Formula & Space group & System & Theory & Remark & Formation enthalpy [eV] \\
\hline
BaNbAs & P4/nmm, no. 129 & neutral V$_{As}$, vs. pure elements, 48 atoms/cell & rev-vdW-DF2 & doubtful: it includes the strain energy of another functional's geometry & 4.27 \\
ordered Cd$_{0.625}$Hg$_{0.25}$Zn$_{0.125}$S & Cm, no. 8 & neutral V$_{Cd}$ (site 3 of 5), vs. pure elements, 48 atoms/cell & DFT (PBEsol) & - & 3.76 \\
CaMg5Se6 & C2/m & neutral Mg vacancy (site 2 of 3), 36-atom cell, from the pure elements & r2SCAN+SOC & doubtful: it includes the strain energy of another functional's geometry & 4.84 \\
FeAlGe & I4mm, no. 107 & neutral Al$_{Ge}$, vs. pure elements, 27 atoms/cell & DFT (PBEsol) & - & -0.62 \\